First-principles data

tetragonal AlZnZr₂ in I4/mmm, Pb atom occupying an Al lattice site, 1 out of 8 / TM / density of states within about 0.4 eV of the Fermi level: 0.740 states/eV per atom
tetragonal BiPd₄BaP₂ in P4/mmm, Pb atom occupying a Bi lattice site, 1 out of 4 / r2SCAN / density of states within about 0.4 eV of the Fermi level: 0.587 states/eV per atom
tetragonal Ni₅GeSi in P4/mmm, neutral Si-on-Ge antisite, periodic cell with 28 atoms / PBEsol / density of states within about 0.4 eV of the Fermi level: 0.461 states/eV per atom
tetragonal OsThSi₃ in I4mm, neutral Si vacancy (5-fold site), periodic cell with 25 atoms / HSE06 / density of states within about 0.4 eV of the Fermi level: 0.224 states/eV per atom
trigonal CuMnLi₁₄O₉ in P3, neutral Li vacancy (site 4 of 6), periodic cell with 25 atoms / r2SCAN / density of states within about 0.4 eV of the Fermi level: 0.271 states/eV per atom / spin polarisation near the Fermi level: 20.38 % / net spin moment of the cell: 3.211 μB / largest spin moment on one atom: 2.707 μB
Mo2AsP in P-6m2, W substituting for Mo, 1 in 18 / r2SCAN / density of states within about 0.4 eV of the Fermi level: 0.419 states/eV per atom
orthorhombic Ga₄FeSr in Pmma / PBEsol / density of states within about 0.4 eV of the Fermi level: 0.626 states/eV per atom / spin polarisation near the Fermi level: -20.13 % / largest spin moment on one atom: 0.544 μB
Ca2GaBi4 in I4/mmm, neutral Bi vacancy, 28-atom cell / PBEsol / density of states within about 0.4 eV of the Fermi level: 0.406 states/eV per atom
SrPd2Al in R-3m, La substituting for Sr, 1 in 8 / HSE06 / density of states within about 0.4 eV of the Fermi level: 0.386 states/eV per atom
trigonal In₃Pt₂ in P3̄m1 / r2SCAN / density of states within about 0.4 eV of the Fermi level: 0.245 states/eV per atom
4H-silver in P6₃/mmc, Sc at a substitutional site (site 2 of 2), 1 out of 36 / r2SCAN+rVV10+SOC (remark: doubtful: the k-mesh, or the interpolation on it, may be too coarse) / density of states within about 0.4 eV of the Fermi level: 0.289 states/eV per atom
trigonal In₂TaTi₃C₂ in P3m1, W atom occupying a Ta lattice site, 1 out of 4 / PBEsol / density of states within about 0.4 eV of the Fermi level: 0.356 states/eV per atom
Co4Pd3Pt in Cm / BEEF-vdW / density of states within about 0.4 eV of the Fermi level: 1.035 states/eV per atom / spin polarisation near the Fermi level: -73.46 % / largest spin moment on one atom: 1.910 μB
Ru2CoNi3Al6 in P3m1 / HSE06 / density of states within about 0.4 eV of the Fermi level: 0.364 states/eV per atom
orthorhombic AuMg₂ in Pnma / PBEsol / density of states within about 0.4 eV of the Fermi level: 0.334 states/eV per atom
monoclinic Sc₆Se₅S in C2/m / vdW-DF2 / density of states within about 0.4 eV of the Fermi level: 0.371 states/eV per atom
trigonal IrNb₃Ru₆Cu₆ in P3m1 / PBEsol / density of states within about 0.4 eV of the Fermi level: 0.670 states/eV per atom / energy of mixing from Cu3Ru3Ir2 and Cu3Ru3Nb2 in the P-3m1 structure: 19.72 meV/atom
tetragonal Ti₅Se₄ in I4/m, Li atom occupying a Ti lattice site (12-fold site), Li doping level: 6.67% / HSE06 / density of states within about 0.4 eV of the Fermi level: 0.454 states/eV per atom
CaFe4Sb12 in Im-3, neutral Ca interstitial, 34-atom cell / PBEsol / density of states within about 0.4 eV of the Fermi level: 0.710 states/eV per atom / spin polarisation near the Fermi level: -9.43 % / net spin moment of the cell: 0.880 μB / largest spin moment on one atom: 0.199 μB
hexagonal BiInMnZr₆ in P6̄ / r2SCAN-L / density of states within about 0.4 eV of the Fermi level: 1.089 states/eV per atom
Ta2PdC in R-3m, neutral N interstitial, 28-atom cell / HISS / density of states within about 0.4 eV of the Fermi level: 0.390 states/eV per atom
trigonal PdHf₆As₂ in P31m / r2SCAN+rVV10 / density of states within about 0.4 eV of the Fermi level: 0.547 states/eV per atom
Mg2Au4AgAl in R-3m, neutral Mg-on-Al antisite, 32-atom cell / optB88-vdW / density of states within about 0.4 eV of the Fermi level: 0.255 states/eV per atom
orthorhombic Au₃YCa₂ in Cmmm, neutral Ca vacancy, periodic cell with 24 atoms / HSE06 / density of states within about 0.4 eV of the Fermi level: 0.568 states/eV per atom
hexagonal Zn₆Au₆Ca in P6/mmm, neutral H interstitial defect, periodic cell with 39 atoms / r2SCAN+SOC / density of states within about 0.4 eV of the Fermi level: 0.294 states/eV per atom
tetragonal AlZn₂Ti₅ in I4/mmm / HSE06 / density of states within about 0.4 eV of the Fermi level: 0.688 states/eV per atom
orthorhombic Zn₄Ag₃MgBa₂ in C222, Al atom occupying a Zn lattice site (site 1 of 3), 1 out of 12 / SOGGA / density of states within about 0.4 eV of the Fermi level: 0.578 states/eV per atom
orthorhombic Zn₁₄AgHf in Amm2 / HSE06 / density of states within about 0.4 eV of the Fermi level: 0.245 states/eV per atom
monoclinic MoSc₃N₄ in P2/c, neutral Mo vacancy, periodic cell with 32 atoms / r2SCAN+SOC / density of states within about 0.4 eV of the Fermi level: 0.186 states/eV per atom
tetragonal Cu₃Pt in I4/mmm / optB88-vdW / density of states within about 0.4 eV of the Fermi level: 0.347 states/eV per atom
orthorhombic Sn₃Rh₄Sr₂Sb in C222 / r2SCAN / density of states within about 0.4 eV of the Fermi level: 0.532 states/eV per atom
Ni3Au2CuSn2 in Pm / r2SCAN / density of states within about 0.4 eV of the Fermi level: 0.525 states/eV per atom